Q: What does sX-LDA give for trigonal F6MoPb (space group P312, no. 149) (uniaxial [0001] strain of -1.5%)?
A: The calculated band gap is 2.1 eV.

Q: What does HSEsol give for monoclinic ordered Zn0.6Cd0.2Hg0.2Se0.2Te0.8 (space group Pm, no. 6) (uniaxial [010] strain of -1.5%)?
A: The calculated smallest direct gap is 0.643 eV.

Task: estimate the HSE06 hybrid DFT result for Y2Ir6Al3B (space group P-6m2).
Answer: density of states within about 0.4 eV of the Fermi level 0.335 states/eV per atom

Task: estimate the MACE-MPA-0 (machine-learned potential) result for tetragonal AlCoGa (space group P42/mmc, no. 131) (uniaxial [001] strain of +2%).
Answer: energy relative to the unstrained cell 4.589 meV/atom and uniaxial stress, positive in tension 4.843 GPa

Q: What does HSE06 hybrid DFT give for orthorhombic Ga2Ru (space group Fddd, no. 70) (ε_biax = -0.5% in the (001) plane)?
A: The calculated band gap is 0.6 eV.
As measured, unstrained Ga2Ru (Fddd) has a band gap of 0.42 eV.

Task: estimate the DFT-LDA result for tetragonal ordered W0.5Mo2.5Al (space group P-4m2, no. 115).
Answer: density of states within about 0.2 eV of the Fermi level 0.451 states/eV per atom

Q: What does DFT (PBEsol) give for InAl3P2SbAs (space group Cm) (+2% biaxial strain in the (100) plane, other dimensions held)?
A: The mean electron effective mass is 0.12 m_e.

Q: What does HSE06 hybrid DFT give for chalcopyrite AgAlS2 (space group I-42d)?
A: The formation energy is -0.9 eV/atom.